Computed values

r2SCAN+rVV10 gives P6_3/mmc Ru(0001)/P4_2/nmc HfO2(101) a shortest nearest-neighbour distance across the interface of 2.12 angstrom and an interface dipole barrier of 0.588 eV.
r2SCAN+rVV10 gives P6_3/mmc MoS2(0001)/P4_12_12 SiO2(101) a shortest nearest-neighbour distance across the interface of 1.61 angstrom and an interface dipole barrier of -1.94 eV.
r2SCAN+rVV10 gives P4/mmm FeNi(001)/Amm2 KNbO3(100) a shortest nearest-neighbour distance across the interface of 1.90 angstrom and an interface dipole barrier of 2.58 eV.
r2SCAN+rVV10 predicts that Im-3m Mo(110) on P42/nmc ZrO2(001), fit 3 has a shortest nearest-neighbour distance across the interface of 2.11 angstrom and an interface dipole barrier of 0.0337 eV.
r2SCAN+rVV10 predicts that Cmcm SrSn(010)/Fm-3m SrO(100) has a shortest nearest-neighbour distance across the interface of 2.56 angstrom and an interface dipole barrier of 1.23 eV.
r2SCAN+rVV10 gives Fm-3m Ag(111) on P42/nmc ZrO2(100), fit 4 a shortest nearest-neighbour distance across the interface of 2.43 angstrom and an interface dipole barrier of 0.846 eV.
r2SCAN+rVV10 gives P6/mmm MgB2(10-11)/Fm-3m MgO(100), lattice match 2 a shortest nearest-neighbour distance across the interface of 1.67 angstrom and an interface dipole barrier of 1.77 eV.
r2SCAN+rVV10 gives C2/m NbSb2(001) on Pmc21 AlGaN2(010) [wurtzite (10-10)], fit 2 a shortest nearest-neighbour distance across the interface of 2.11 angstrom and an interface dipole barrier of -0.347 eV.
r2SCAN+rVV10 predicts that P63/mmc Ti3AlC2(0001) on Pmc21 AlGaN2(010) [wurtzite (10-10)], fit 4 has a shortest nearest-neighbour distance across the interface of 2.10 angstrom and an interface dipole barrier of 0.686 eV.
r2SCAN+rVV10 predicts that Pm-3m NbRh3(100)/I4_1/a BaMoO4(001) has a shortest nearest-neighbour distance across the interface of 2.04 angstrom and an interface dipole barrier of 1.19 eV.
r2SCAN+rVV10 predicts that I4/mmm In(101)/Fm-3m Li2S(111) has a shortest nearest-neighbour distance across the interface of 3.00 angstrom and an interface dipole barrier of 1.08 eV.
r2SCAN+rVV10 predicts that Cmcm Y3Ge4(001)/Pnma Sr2Si(001) has a shortest nearest-neighbour distance across the interface of 2.36 angstrom and an interface dipole barrier of 1.99 eV.
r2SCAN+rVV10 predicts that I4/mmm In(101)/Pnma SrSnO3(010), lattice match 3 has a shortest nearest-neighbour distance across the interface of 2.20 angstrom and an interface dipole barrier of 0.284 eV.
r2SCAN+rVV10 predicts that Fd-3m YPt2(110) on Fm-3m Li3Sb(110), fit 2 has a shortest nearest-neighbour distance across the interface of 2.48 angstrom and an interface dipole barrier of 0.667 eV.
r2SCAN+rVV10 gives 4H SiC(0001)A/P-3m1 SrMg2N2(0001) a shortest nearest-neighbour distance across the interface of 1.81 angstrom.
r2SCAN+rVV10 gives Fd-3m TiW(111) [bcc (111)] on R-3m CdCl2(0001) a shortest nearest-neighbour distance across the interface of 2.44 angstrom and an interface dipole barrier of -0.455 eV.